Calculated properties

formula & case & functional & remark & result \\
\hline
amorphous phase of In-Ga-Zn-O with 4:1:1 cation stoichiometry & Ga atom (bonded to 4 O at 1.79 to 1.87 Å), non-defective cell, melt-quench realization 1 & r2SCAN with semicore states & such values missed their lab check; a learned potential made the glass & gallium-71 quadrupolar coupling C_Q 13.7 MHz \\
amorphous phase of In-Ga-Zn-O with 1:3:2 cation stoichiometry & Ga atom (bonded to 4 O; 3.88 Å from the defect) at interstitial H (charge -1; as a hydroxyl; nearest metals Zn at 2.2 Å, Ga at 2.5 Å, Ga at 2.7 Å, In at 2.8 Å and Ga at 3.0 Å) & LAK on r2SCAN geometries & such values missed their lab check; a learned potential made the glass; it may ionize in a larger cell; metals trap two of the electrons, and in HSE06 such forms are almost never as stable as charge +1; includes a lasting rearrangement of the glass & gallium-71 quadrupolar coupling C_Q -15.0 MHz \\
amorphous InGaZnO4 generated with a cooling rate of 270 K/ps & Ga atom (bonded to 4 O; 3.88 Å from the defect) at an O vacancy (charge +2; the missing O was bonded to 1 In and 2 Zn; nearest metals Zn at 1.9 Å, Zn at 2.3 Å, In at 2.4 Å, Zn at 3.3 Å and In at 3.3 Å) & HSE06 on r2SCAN geometries & such values missed their lab check; a learned potential made the glass & gallium-71 quadrupolar coupling C_Q 20.7 MHz \\
amorphous In-Ga-Zn oxide (In:Ga:Zn = 1:2:1) & Ga atom (bonded to 4 O at 1.87 to 1.92 Å), defect-free, quenched sample 4 & r2SCAN with semicore states & such values missed their lab check; a learned potential made the glass & gallium-71 quadrupolar coupling C_Q -12.8 MHz \\
amorphous phase of In-Ga-Zn-O with 2:2:1 cation stoichiometry & Ga atom (bonded to 4 O; 3.57 Å from the defect) at interstitial H (charge +1; as a hydroxyl; nearest metals Ga at 2.3 Å, Zn at 2.5 Å, Zn at 2.9 Å, In at 3.0 Å and In at 3.1 Å) & r²SCAN & such values missed their lab check; a learned potential made the glass & gallium-71 quadrupolar coupling C_Q -12.2 MHz; EFG asymmetry parameter η 0.50 \\
amorphous Ga-Zn oxide (Ga:Zn = 1:2) & Ga atom (bonded to 4 O; 2.63 Å from the defect) at interstitial H (charge -1; as H on metal; nearest metals Zn at 1.7 Å, Zn at 1.7 Å, Zn at 2.6 Å, Ga at 2.6 Å and Zn at 3.4 Å) & r²SCAN & such values missed their lab check; a learned potential made the glass; usually not the lowest form at this charge & gallium-71 quadrupolar coupling C_Q -8.3 MHz; EFG asymmetry parameter η 0.57 \\
amorphous In-Ga-Zn oxide (In:Ga:Zn = 3:2:1) & Ga atom (bonded to 5 O; 3.68 Å from the defect) at interstitial H (charge -1; as H on metal; nearest metals In at 1.9 Å, In at 1.9 Å, Zn at 2.7 Å, In at 3.2 Å and In at 3.3 Å) & HSE06 on r2SCAN geometries & such values missed their lab check; a learned potential made the glass; usually not the lowest form at this charge & gallium-71 quadrupolar coupling C_Q -16.7 MHz \\
amorphous Ga2O3 & Ga atom (bonded to 4 O; 3.45 Å from the defect) at an O vacancy holding one H (charge -1; as H on metal; the missing O was bonded to 3 Ga; nearest metals Ga at 1.5 Å, Ga at 1.7 Å, Ga at 2.2 Å, Ga at 2.9 Å and Ga at 3.4 Å) & r²SCAN & such values missed their lab check; a learned potential made the glass; metals trap two of the electrons, and in HSE06 such forms are almost never as stable as charge +1; includes a lasting rearrangement of the glass & gallium-71 quadrupolar coupling C_Q -22.5 MHz; EFG asymmetry parameter η 0.12 \\